Simulation summary

## Rb₂CrCl₄ (rubidium tetrachlorochromate(II)) (No. 139)
r2SCAN+rVV10 results
remark: doubtful: it includes the strain energy of another functional's geometry
E_f: -1.97 eV atom⁻¹